| Crystal | Space group | Case | Theory | Result |
|---|---|---|---|---|
| GaN (gallium nitride) | - | Ga_N, charge 0, spin 1, about C3v symmetry, nucleus: Ga with 3 N at 1.96 to 1.97 Å and 1 Ga at 2.22 Å, 2.22 Å from the atom with the most spin | DFT-HSE06 | ⁶⁹Ga nuclear quadrupole coupling eQV_zz/h -24.0 MHz; η_EFG 0.00; net spin within the atom's Voronoi cell 0.006 electrons; s-orbital spin population in the atom's PAW sphere -0.008 electrons; atomic p spin population ρ_p (PAW sphere) -0.010 electrons; integrated d spin density inside the atomic PAW sphere 0.008 electrons |
| β-Ga2O3 | C2/m | Mg on Ga's site, charge 0, spin 1/2, on the Ga site with 6 O at a mean 2.00 Å, about C1 symmetry, nucleus: Ga with 4 O at 1.81 to 1.86 Å, 3.29 Å from the atom with the most spin | DFT-HSE06 | ⁶⁹Ga nuclear quadrupole coupling eQV_zz/h 18.0 MHz; η_EFG 0.29; net spin within the atom's Voronoi cell -0.002 electrons; atomic p spin population ρ_p (PAW sphere) -0.001 electrons |